Computed values

Compound & Symmetry & Method & Result \\
\hline
anti-Ruddlesden-Popper Sr$_4$P$_2$O & I4/mmm & r2SCAN+rVV10 & P-site V$_{zz}$ -2.63 ×10²¹ V/m²; phosphorus electric field gradient (EFG) asymmetry parameter 0.00; O-site V$_{zz}$ 4.76 ×10²¹ V/m²; oxygen electric field gradient (EFG) asymmetry parameter 0.00; O NQCC (absolute value) 2.95 MHz; O NQR frequency ν$_{NQR}$ (highest line) 0.884 MHz \\
Rb$_2$ThMo$_3$O$_{12}$ & C2/c & r²SCAN & Rb-site V$_{zz}$ 3.15 ×10²¹ V/m²; rubidium electric field gradient (EFG) asymmetry parameter 0.75; Rb NQCC (absolute value) 10.2 MHz; Rb NQR frequency ν$_{NQR}$ (highest line) 5.54 MHz; Th-site V$_{zz}$ 16.1 ×10²¹ V/m²; thorium electric field gradient (EFG) asymmetry parameter 0.97 \\